First-principles data

MACE-MPA-0 (machine-learned potential) gives AgCu<sub>2</sub>Sn in Cmcm, orthorhombic a Voigt–Reuss–Hill shear modulus of 17.74 GPa and a Hill-averaged Young's modulus of 49.82 GPa.
HSE06@PBE gives the wurtzite aluminum monophosphide (10-10) surface in P6<sub>3</sub>mc, hexagonal (10.0 Å thick) a computed VBM–CBM gap of 2.61 eV. When bulk AlP (zincblende, F-43m) is measured, the band gap is 2.42 eV (300 K, indirect).
DFT-PBE predicts that the cubic titanium disulphide (001) surface in Fd-3m, cubic (7.4 Å thick) has an electron work function of 5.72 eV.
DFT (LDA) gives As substituting for Si (site 4 of 5) in Sn3Si5 in R3m (under +1.6% of biaxial strain in the (0001) plane, 1 in 20) a DOS within ~0.4 eV of E<sub>F</sub> of 0.110 states/eV per atom.
DFT-PBEsol predicts that a Mn substitutional on Ta in TaMoCo<sub>4</sub> in F-43m, cubic (sublattice concentration 1/4) has an a of 6.545 Å, an average of the 16 shortest interatomic distances from the doping site of 2.696 Å and a relative variation of the volume per atom of -1.617 %.
HSE06@PBE gives m-hafnium dioxide a computed VBM–CBM gap of 5.91 eV. In the lab, HfO2 (P21/c) shows a band gap of 6.0 eV (monoclinic, approximate).
r2SCAN+D3(BJ) predicts that a sheet of HfTiSe4 in C2/m (1 layer) has an energy of cleavage of 0.38 J/m^2.
PET-MAD-S 1.6 (machine-learned potential) gives the (001) surface plane of titanium(II) selenide (TiSe) in Pnma, orthorhombic (15.7 Å thick) a surface energy σ of 0.97 J/m^2.
PET-OMat-S (machine-learned potential) gives a neutral missing Ge atom in ordered Si<sub>0.5</sub>Ge<sub>0.5</sub> in Pmma, orthorhombic (32-atom host supercell, Ge-rich regime) an E<sub>form</sub> of 3.00 eV.
DFT-PBE gives the InAl<sub>2</sub>AsSb<sub>2</sub> (010) surface in Cm, monoclinic (4.4 Å thick) a surface energy σ of 0.40 J/m^2.
rVV10 predicts that SnWS<sub>2</sub>Te<sub>2</sub> in P3m1, trigonal has an a of 3.473 Å, a c lattice constant of 14.98 Å, a crystallographic density D<sub>x</sub> of 6.596 g/cm3, an average nearest-neighbor distance of 2.720 Å and a mean nearest-neighbour (NN) distance of tellurium for a coordination number of 3 of 3.128 Å.
DFT-r2SCAN predicts that the ordered Hg<sub>0.5</sub>Zn<sub>0.5</sub>S (11-20) surface in R3m, rhombohedral (4.0 Å thick) has an average nearest-neighbor distance of 2.313 Å, a film thickness (nucleus to nucleus) of 2.561 Å and a shortest nearest-neighbor distance of 2.247 Å.